Computed values

r2SCAN ΔSCF on r2SCAN+rVV10 geometries run on α-cristobalite SiO2(101) with 4.9 Q³ silanols/nm², V atom (in C4H13N2OV; bonded to 2 N and O, and to O of the surface) of the adsorbed product of the step O-V(NMe2)3* + H2O → O-V(NMe2)2(OH)* + HNMe2 (earlier: V(NMe2)4 binds at O-H and loses NMe2 as HNMe2), 0.61 nm⁻² coverage (remark: its lab check passed, but had no case like this; its calibration, in a metal, may not carry over; the product may have lower forms; less sure, as electrons probably drifted into a level that the hole pulls down; about the mean of a spin-split line; less sure for a transition metal in a compound) finished: core-level V 2p3/2 binding energy (from the vacuum level of the adsorbate-free surface, calibrated to one measured line) = 520.81 eV